formula & symmetry & system & theory & remark & enthalpy of formation [eV/atom] & experimental value \\
\hline
langasite-type Ca3Ga3Si2TaO14 & - & - & DFT-HSE06 & - & -2.8 & - \\
Sb2Te3 & I41md & - & DFT-PBEsol & - & 0.1 & Sb2Te3 (rhombohedral, R-3m): formation enthalpy = -56.5 kJ/mol (298 K) \\
Sn2Cd3Te5 & R-3m & - & DFT-PBEsol & - & -0.3 & - \\
TlCuSe (thallium copper selenide) & P6_3/mmc & - & PET-OMAD-S (machine-learned potential) & - & -0.2 & TlCuSe (P4/nmm): formation enthalpy = -80.5 kJ/mol (298 K, EMF) \\
PuOs2Sn2 & I4/mmm & - & DFT-r2SCAN & - & 0.1 & - \\
Hf6C2B & P-31c & - & DFT-r2SCAN & - & -0.6 & - \\
Ba-In-Bi compound Ba3In2Bi4 & C2/m & - & DFT-PBEsol & - & -0.7 & - \\
Ti2Pt8Zn3InGa2 & I4/mmm & - & PET-OMat-S (machine-learned potential) & - & -0.6 & - \\
In4Al2N3As3 & P3m1 & - & r2SCAN+D4 & doubtful: it includes the strain energy of another functional's geometry & -0.2 & - \\
TaAgCu & P4/nmm & - & SCAN & doubtful: it includes the strain energy of another functional's geometry & 0.1 & - \\
Co2Cu7 & P-31m & - & MACE-MPA-0 (machine-learned potential) & - & 0.1 & - \\
Mg4CoCu3 & P4/mmm & - & DFT-HSE06 & - & -0.1 & - \\
Mg2TiSiN4 & Pmn2_1 & - & DFT-r2SCAN & - & -1.4 & - \\
SrZnS2O8 & P-3 & - & MACE-MPA-0 (machine-learned potential) & - & -2.0 & - \\
CdClI & P2/m & - & r2SCAN+D3(BJ) & - & -1.2 & - \\
CrMoP8 (chromium molybdenum phosphide) & C2 & - & MS-PBEl & doubtful: it includes the strain energy of another functional's geometry & -0.3 & - \\
Au2CdTe2 (gold cadmium telluride) & P2_1/m & - & DFT (LDA) & doubtful: it includes the strain energy of another functional's geometry & 0.1 & - \\
Rb2NaAuH6 (rubidium sodium gold hydride) & I4/mmm & - & PET-MAD-S 1.6 (machine-learned potential) & - & -0.1 & - \\
Nb-Ir compound Nb5Ir & Cmmm & - & MS2 & doubtful: it includes the strain energy of another functional's geometry & -0.3 & - \\
Ti4VSe8 (titanium vanadium selenide) & C2/m & - & DFT-PBEsol & - & -1.1 & - \\
Y-Ni-Pd-Sn compound Y2NiPdSn & Imm2 & - & DFT-PBEsol & - & -0.8 & - \\
Nb3TiSi2Sn2 & P-3m1 & P-3m1 order with 20% unlike pairs & MACE-MPA-0 (machine-learned potential) & - & -0.3 & - \\
Bi2Sb4O8BrCl & I4/mmm & - & rSCAN & - & -1.3 & - \\
Zr-Ti-Ga compound Zr2TiGa3 & P4/mmm & - & DFT-r2SCAN & - & -0.5 & - \\
Cu2ZnGeS2Se2 & Fmm2 & - & SevenNet-l3i5 (machine-learned potential) & - & -0.4 & - \\
SnGeO4 & I-4m2 & - & DFT-r2SCAN & - & -1.7 & - \\
Sc-Co-In compound Sc2CoIn8 & P4/mmm & - & DFT-r2SCAN & - & -0.3 & - \\
TiOF2 & P4/mmm & - & AM05 & - & -3.1 & - \\
W2S2SeTe & - & freestanding sheet & DFT-PBEsol & - & -0.6 & - \\
Mg2HgCdSe4 (magnesium mercury cadmium selenide) & P3 & - & DFT-r2SCAN & - & -1.0 & - \\
Mn-Fe-Zn compound Mn2Fe5Zn & I4/mmm & - & optB88-vdW & doubtful: it includes the strain energy of another functional's geometry & 0.0 & - \\
Fe-Mn compound Fe7Mn3 & P3m1 & - & DFT-PBEsol & - & 0.0 & - \\